Simulation summary

AsIn8P6Sb (space group Pm) / hybrid DFT (HSE06) / calculated max. energy gap near EF 0.485 eV / calculated E_LUMO − E_HOMO 0.485 eV